## formation of adsorbed HCl from RhCl* and H*, leaving Rh*, on Al/Rh-terminated RhAl(110)
RPBE//rev-vdW-DF2 results
E$_{act}$ vs. separately adsorbed reactants: 1.12 eV

## SiO$_2$(101) (α-cristobalite, single SiOH: 4.9 nm⁻²), C atom (in C4H14N3Zr; bonded to 3 H and N; one of 4 alike) of the adsorbed product of the step O-Zr(NMe2)3* + NH3 → O-Zr(NH2)(NMe2)2* + HNMe2 (earlier: Zr(NMe2)4 binds at O-H and loses NMe2 as HNMe2), adsorbed at an areal density of 0.61/nm²
r2SCAN ΔSCF on r2SCAN+rVV10 geometries results
remark: its lab check passed, but had no case like this; the product may have lower forms
C 1s binding energy (referenced to the vacuum level of the adsorbate-free surface, calibrated to one measured line): 290.77 eV

## wurtzite GaN with 33.3% Lu on the cation sublattice, (0001) layer biaxially strained by -3%, one quasi-random Ga$_{32}$Lu$_{16}$N$_{48}$ structure, one polar domain
r2SCAN meta-GGA results
remark: not checked against measurements
piezoelectric constant e$_{33}$: 0.81 C/m2
piezoelectric constant e$_{31}$: -0.61 C/m2
piezoelectric constant e$_{15}$: -0.49 C/m2
effective piezoelectric stress coefficient e$_{31}$,f of a clamped film: -0.97 C/m2

## aqueous species In(C$_6$H$_4$N$_3$)(H$_2$O)$_6$²⁺, pentagonal bipyramidal, singlet, ligand bound by 1 ring N; ligand, in any protonation state: benzotriazole
ωB97M-V/SMD//B3LYP-D4 with no outer waters results
In–N(ring) Wiberg bond index: 0.48
lowest In–O(H2O) WBI: 0.24
maximum indium–water bond order (Wiberg): 0.33

## the gas-phase dissociative electron attachment e⁻ + IrMeCl3 → IrMeCl2⁻ + Cl
B2GP-PLYP-D3(BJ)//ωB97X-D3(BJ) results
remark: not checked against measurements
E$_{th}$ (thermochemical, 0 K): -0.33 eV

## TiN(111) with θ(O) = 1 at the next N sites and θ(H) = 1/3 on top of the O, trichloro(cyclopentadienyl)hafnium adsorbed, slab cell with a surface area of 0.93 nm²
transition-state theory on r2SCAN+rVV10 results
remark: not checked against measurements
E$_a$(molecular desorption, 250 °C) in the Arrhenius rate law: 0.81 eV
log₁₀ of the Arrhenius prefactor for desorption of the intact molecule, in s⁻¹, at 250 °C: 17.8
common logarithm of k$_{des}$ in s⁻¹ for the molecularly adsorbed species leaving intact at 150 °C: 8.1
common logarithm of k$_{des}$ in s⁻¹ for the molecularly adsorbed species leaving intact at 250 °C: 10.0
common logarithm of k$_{des}$ in s⁻¹ for the molecularly adsorbed species leaving intact at 350 °C: 11.2
common logarithm of k$_{des}$ in s⁻¹ for the molecularly adsorbed species leaving intact at 450 °C: 12.1

## the gas-phase dissociative ionization e⁻ + CF3CF2CH3 → C2F5 + CH3⁺ + 2 e⁻, parent molecule: 1,1,1,2,2-pentafluoropropane
B2GP-PLYP-D3(BJ)//ωB97X-D3(BJ) results
remark: this method's mean absolute error is over its lab check's limit
E$_{th}$ (thermochemical, 0 K): 13.91 eV

## electron-impact ion-pair formation of Zr⁺ and O⁻ from gas-phase ZrO
CCSD(T)//ωB97X-D3(BJ) results
remark: not checked against measurements; some of this molecule's thresholds have a large triples correction; a ground state's spin is unsure; an atom's spin-orbit lowering may be too small
E$_{th}$ (thermochemical, 0 K): 13.07 eV